[r2SCAN meta-GGA] rock-salt BaO, H_O, 1/16 substitution: substitution energy E_sub = 4.84 eV
[PBEsol+D3(BJ)] Hg3Se2Cl2 (I213), As substituting for Se, 1 in 8 (remark: doubtful: it includes the strain energy of another functional's geometry): substitution energy E_sub = 1.92 eV
[DFT (PBEsol)] chalcopyrite CuBSe₂ (I4̄2d), Ta_Cu, 1/8 substitution: substitution energy E_sub = 3.71 eV
[PET-OMat-S (machine-learned potential)] elpasolite Rb₂NaCuF₆, Zn_Cu, 1/4 substitution: substitution energy E_sub = -1.23 eV
[PET-OMat-S (machine-learned potential)] UFe₂P₂ (I4/mmm), Ru_Fe, 1/10 substitution: substitution energy E_sub = 0.35 eV
[HSE06 hybrid DFT] Nb₆VPd (I4/mmm), Ni_Pd, 1/4 substitution (remark: doubtful: it includes the strain energy of another functional's geometry): substitution energy E_sub = 0.79 eV
[SevenNet-0 (machine-learned potential)] Ga₃AlN₃P (Pm), As_N (site 1 of 3), 1/12 substitution: substitution energy E_sub = 2.18 eV
[r2SCAN meta-GGA] AuCu4In (F-43m), Ge substituting for In, 1 in 4: substitution energy E_sub = 1.00 eV
[MS1] GaB₄P₄Sb (I4̄), C_P, 1/16 substitution (remark: doubtful: it includes the strain energy of another functional's geometry): substitution energy E_sub = 2.70 eV
[WC] Nb₅Se₄ (I4/m), Re_Nb (7-fold site), 1/15 substitution (remark: doubtful: it includes the strain energy of another functional's geometry): substitution energy E_sub = 2.42 eV
[DFT (PBEsol)] Ta₄NbCN₄ (P3m1), Sb_Nb, 1/4 substitution: substitution energy E_sub = 5.11 eV
[r2SCAN meta-GGA] RhPt₅ (P4/mmm), Cu_Pt (site 3 of 3), 1/45 substitution: substitution energy E_sub = -0.32 eV
[DFT-LDA] wurtzite-stannite Cu₂MnSiS₄, Sb_S (site 2 of 3), 1/16 substitution (remark: doubtful: it includes the strain energy of another functional's geometry): substitution energy E_sub = 2.80 eV
[DFT (PBEsol)] beta-W-type Nb₃In, Mo_Nb, 1/24 substitution: substitution energy E_sub = 0.18 eV
[r2SCAN meta-GGA] chalcopyrite CdSnP₂ (I4̄2d), Rh_Cd, 1/8 substitution: substitution energy E_sub = 0.55 eV
[DFT-LDA] Zr₃AlC₂ MAX phase, In_Zr (6-fold site), 1/18 substitution (remark: doubtful: it includes the strain energy of another functional's geometry): substitution energy E_sub = 5.51 eV
[r2SCAN+SOC] Ba₂Pt₅Au₅ (Pmmm), Sr_Ba (next to 6 Au and 12 Pt), 1/4 substitution (remark: doubtful: it includes the strain energy of another functional's geometry): substitution energy E_sub = -0.07 eV
[MACE-MPA-0 (machine-learned potential)] CrPt5P (P4/mmm), Sb substituting for Cr, 1 in 4: substitution energy E_sub = 0.10 eV
[r2SCAN meta-GGA] Cs₂ThBrI₅ (I4mm), Rb_Cs, 1/8 substitution: substitution energy E_sub = 0.33 eV
[optPBE-vdW] Au7CuIn2Sb2 (Fmmm), Ag substituting for Au (6-fold site), 1 in 14: substitution energy E_sub = 0.53 eV
[r2SCAN meta-GGA] stannite-type Cu₂ZnGeTe₄, Rh_Ge, 1/5 substitution (remark: doubtful): substitution energy E_sub = 0.61 eV
[HSE06 hybrid DFT] gray antimony (Sb), Mg_Sb, 1/32 substitution: substitution energy E_sub = -0.14 eV
[MS-B86bl] HfSn3S2Se6 (P2/m), Te substituting for S, 1 in 4 (remark: doubtful: it includes the strain energy of another functional's geometry): substitution energy E_sub = 0.46 eV
[r2SCAN+rVV10] monoclinic As₂Se₃ (P2₁/c), Sb_Se (site 2 of 3), 1/24 substitution (remark: doubtful: it includes the strain energy of another functional's geometry): substitution energy E_sub = 1.19 eV
[r2SCAN-L] HfRhPtAl (I4̄m2), Sc_Hf, 1/8 substitution: substitution energy E_sub = -0.37 eV
[r2SCAN meta-GGA] YScB₄ (P6/mmm), Zr_Y, 1/9 substitution: substitution energy E_sub = -1.02 eV
[r2SCAN+D3(BJ)-ATM] wurtzite GaAs (P6₃mc), Ta_Ga, 1/24 substitution: substitution energy E_sub = 2.36 eV
[r2SCAN meta-GGA] ZrAuGe2 (P4/mmm), Pd substituting for Au, 1 in 8: substitution energy E_sub = -0.81 eV
[DFT (PBEsol)] K₂AuP (Cmcm), Se_P, 1/8 substitution (remark: doubtful): substitution energy E_sub = -0.26 eV
[r2SCAN+rVV10] BaLa₂PdO₅ (P4/mbm), In_Pd, 1/4 substitution: substitution energy E_sub = 0.91 eV
[DFT (PBEsol)] LaZnIn (P63mc), Cd substituting for In, 1 in 8: substitution energy E_sub = 0.70 eV
[DFT (PBEsol)] BaIr₂RhGa₄ (R3̄m), Pt_Ir, 1/8 substitution: substitution energy E_sub = -0.72 eV